DFT results

According to r2SCAN meta-GGA, CoInSn (P4mm, no. 99) (pressure: 4 GPa) has a lattice constant a of 3.070 Å, a lattice constant c of 11.59 Å, a density of 8.889 g/cm³, a mean distance to the nearest neighbour of 2.739 Å and a mean distance from the Co site to its 12 nearest neighbours of 2.808 Å.
At the r2SCAN meta-GGA level, Nb5CuAl4 (P4/mmm, no. 123) shows a density of states within about 0.2 eV of the Fermi level of 0.566 states/eV per atom.